Simulation summary

With r²SCAN+rVV10, we obtain for a C atom (in C4H10Ga; bonded to 3 H and C; C-C 1.53 Å) of reacted GaEt3 (split into C4H10Ga (on W) and C2H5 (on W)) on clean (110) surface of tungsten (coverage 0.88 per nm²) (remark: other products may be lower) a d(C–H) of 1.09 Å and a z coordinate relative to the highest non-hydrogen atom of the slab without adsorbate of 4.2 Å.
With r²SCAN, we obtain for w-AlN with 18.8% Si and 6.25% compensating vacancies on the cation sublattice (stress-free, one quasi-random Al36Si9N48 cell) (remark: the same calculation in r2SCAN+rVV10 missed its lab check) an electromechanical coupling coefficient k_t² of 6.5 %.
With r²SCAN+rVV10, we obtain for initially clean anatase TiO2(101) after adsorption of 2.6 HBr/nm² (1.16 nm² cell) an average Bader charge on added H atoms coordinated to 1 O of 0.63 e and an average H-O distance for added H with 1 bonded O neighbors of 0.968 Å.
With HSE06 on r²SCAN+rVV10 geometries, we obtain for a free-standing (0001) film of 3 cation layers cut from wurtzite (P63mc) ZnO (2×2 cell, with 2 × (F⁻ added on the positive face and H⁺ added on the negative face) per 36 Å² cell) (remark: not checked against measurements; sensitive to the arrangement of H; the k-mesh can miss a band edge) an ionization potential (IP) on the positive-polarization side of 7.58 eV, a VBM depth below the vacuum level of the negative polar face of 5.86 eV, a P+ surface electron affinity of 4.55 eV, an E_vac − E_CBM at the negative polar face of 2.83 eV and a calculated band gap (counting any surface states) of 3.0 eV.